Calculated properties

Compound, Symmetry, Case, Theory, Remark, "Nb-rich equilibrium activation enthalpy of diffusion via V_Nb, with its most stable site as the zero of energy [eV]", "Equilibrium activation energy Q for diffusion via Nb vacancies in the N-rich limit, measured from its lowest-energy site [eV]"
Nb2N, P-31m, "solute Mo atoms, chemical-potential range limited by precipitation of the pure elements or by vacancies forming spontaneously, without other compounds as competing phases", DFT (r2SCAN), this method missed its lab check; this route is in doubt, 5.97, 4.39